First-principles data

With r²SCAN, we obtain for BiPO4 (No. 11) an electric field gradient Vzz at Bi of -25.3 ×10²¹ V/m², a (Vxx − Vyy)/Vzz at the Bi site of 0.19, an abs(CQ) for Bi of 259 MHz, a highest nuclear quadrupole resonance frequency of bismuth of 43.0 MHz, an electric field gradient Vzz at P of -1.56 ×10²¹ V/m² and a (Vxx − Vyy)/Vzz at the P site of 0.12.